First-principles data

CdRu2Al3 (P4/mmm) by DFT (r2SCAN) => average DOS within approximately ±0.2 eV of the Fermi level 0.239 states/eV per atom
Ba3InO (No. 221) by revTPSS => average DOS within approximately ±0.2 eV of the Fermi level 0.975 states/eV per atom
Nb4B2SnTe (No. 187), +2.4% [11-20] uniaxial strain by rev-vdW-DF2 => average DOS within approximately ±0.2 eV of the Fermi level 0.402 states/eV per atom, energy difference ΔE with respect to the unstrained lattice 4.858 meV per atom, axial stress under uniaxial loading (tensile positive) 4.136 GPa
CoPdB2 (No. 38) by WC => average DOS within approximately ±0.2 eV of the Fermi level 0.519 states/eV per atom, mean carrier speed at the Fermi energy 3.403 10⁵ m/s
RhPdCu6 (No. 123), cell parameters taken from RhNiCu6 by HISS (remark: doubtful) => average DOS within approximately ±0.2 eV of the Fermi level 0.302 states/eV per atom
YFe2GeSi (I4mm), +1.5% biaxial strain in the (001) plane by r2SCAN+SOC => average DOS within approximately ±0.2 eV of the Fermi level 0.936 states/eV per atom
ordered Ba0.5Ca0.5 (No. 166) by HSE03 => average DOS within approximately ±0.2 eV of the Fermi level 1.250 states/eV per atom, mean carrier speed at the Fermi energy 2.756 10⁵ m/s
Ir2CoNi (No. 12), [100] axis strained by +1.5%, remaining dimensions unchanged by BLYP => average DOS within approximately ±0.2 eV of the Fermi level 1.403 states/eV per atom, mean carrier speed at the Fermi energy 3.286 10⁵ m/s, spin polarization around the Fermi energy -13.75 %, highest spin magnetic moment among all atomic sites 1.618 μB
Ta2TiN3 (No. 8) by hybrid DFT (HSE06) => average DOS within approximately ±0.2 eV of the Fermi level 0.466 states/eV per atom
Hf2ZnAl3 (R-3m) by DFT (r2SCAN) => average DOS within approximately ±0.2 eV of the Fermi level 0.388 states/eV per atom
PdAu4Sn (C2/m) by DFT (LDA) => average DOS within approximately ±0.2 eV of the Fermi level 0.342 states/eV per atom
BeCuGe2As4 (No. 121) by r2SCAN+SOC => average DOS within approximately ±0.2 eV of the Fermi level 0.377 states/eV per atom
ordered In0.5Ga0.5Te (No. 123), pressure: 3 GPa by hybrid DFT (HSE06) => average DOS within approximately ±0.2 eV of the Fermi level 0.366 states/eV per atom
YAgGe (No. 186) by DFT-PBEsol => average DOS within approximately ±0.2 eV of the Fermi level 0.154 states/eV per atom, free-carrier plasma energy averaged over all directions 1.785 eV, ħω_p,ab 1.998 eV, c-axis Drude plasma frequency 1.255 eV, product of resistivity and electron mean free path, averaged over directions 74.77 10⁻¹⁶ Ω m², ρ0λ within the basal plane 62.13 10⁻¹⁶ Ω m²
NiCu2Al (No. 139) by SCAN+rVV10 => average DOS within approximately ±0.2 eV of the Fermi level 0.398 states/eV per atom, mean carrier speed at the Fermi energy 7.365 10⁵ m/s
PtZnAgSb (F-43m) by HISS+SOC => average DOS within approximately ±0.2 eV of the Fermi level 0.326 states/eV per atom, mean carrier speed at the Fermi energy 6.486 10⁵ m/s